Bi(SO4)F (C2/m) was studied in r2SCAN shifted to the HSE06 gap, where its refractive index at 589 nm nearly normal to the bc plane equals 1.77, its n(589 nm) at 10° from c equals 1.81 and its refractive index for 589 nm light polarised parallel to the b-axis equals 1.81. Within r2SCAN+rVV10 shifted to the HSE06 gap, KLaTe4 (P4/nbm) is found to have a RI at 589 nm (polarization ⊥ c) of 4.58 and a refractive index at 589 nm for light polarized along c of 2.79.